Calculated properties

Crystal & Symmetry & System & Method & Remark & Smallest-magnitude principal value of the ¹⁷O hyperfine tensor [MHz] & Oxygen-17 hyperfine interaction tensor eigenvalue with the middle absolute value [MHz] & ¹⁷O HFC principal value A$_{ii}$ (greatest in magnitude) [MHz] & Core spin-polarisation contribution to A$_{iso}$(¹⁷O) [MHz] \\
\hline
HfO2 & Pca21 & Al on Hf's site next to interstitial H, charge +1, spin 1/2, about C1 symmetry, nucleus: O with 3 Hf at 2.08 to 2.20 Å and 1 O at 2.29 Å, 2.29 Å from the atom with the most spin & HSE06 & a lower, rearranged state exists; the electron may be partly the host's own & 0.49 & 1.59 & -158 & 45.5 \\